| formula | functional | E$_{f}$ [eV/atom] | expt. |
|---|---|---|---|
| rock-salt MgTe | r2SCAN+rVV10 | -0.99 | MgTe (phase not stated): formation enthalpy -209.3 kJ/mol (298.15 K) |